Simulation summary

As DB [one Al, one Ga, one In back-bonded] near the Al2O3/As-terminated In0.5Ga0.5As(001) interface, 1.1 Å into the In0.5Ga0.5As from interface 1, the upper As-terminated (001) face of In0.5Ga0.5As against Al2O3, total charge 0, reaction: As-H + H′2 → As-H′ + HH′; HISS (remark: one path at one site in one model; an end point may not be fully relaxed; more than one step, with one saddle converged; not checked against measurements); forward barrier 1.05 eV; reverse barrier 1.05 eV
regular C–C bond in the near-interface region of SiO<sub>2</sub>-covered 4H-SiC polar surfaces (structural model 4), 1.1 Å into the 4H-SiC from interface 1, the Si face, (0001), of 4H-SiC against SiO2, total charge 0, reaction: C-C + H2O → C-OH + H-C; RPBE (remark: one path at one site in one model; not checked against measurements); forward barrier 3.24 eV; reverse barrier 1.87 eV; reaction energy (final less initial state) 1.37 eV
a Si dangling bond (backed by three Si) near the interface of HfO2 on Si(001), 0.6 Å into the Si from interface 1, the upper (001) face of Si against HfO2, total charge 0, reaction: Si• + HCl → Si-Cl + H; r2SCAN+rVV10 (remark: one path at one site in one model; the bonds that change differ from those named; the released atom ends up bonded, not free; more than one step, with one saddle converged; not checked against measurements); forward barrier 0.02 eV; reverse barrier 1.43 eV